formula & space group & case & functional & result \\
\hline
rhombohedral ZnHfO$_{3}$ & R3c & - & DFT (PBE) & calculated bandgap 3.40 eV \\
monoclinic Cu$_{3}$In$_{2}$AlO$_{6}$ & C2/m & +4.5% uniaxial strain along [001] & DFT (PBE) & longest In bond length in the first coordination shell 2.234 Å; average transverse strain -1.868 % \\
ordered ZrS$_{1.25}$Se$_{0.75}$ & - & isolated sheet, +0.8% biaxial strain in its plane & RPBE & hole effective mass (harmonic mean over directions) 0.199 m_e \\
tetragonal ordered CoGe$_{0.4}$Si$_{0.6}$ & P4/mmm & - & PW91 & DOS near E$_{F}$ (about ±0.2 eV) 0.587 states/eV per atom; degree of spin polarisation around E$_{F}$ -26.28 %; largest atomic spin magnetic moment 0.679 μ_B \\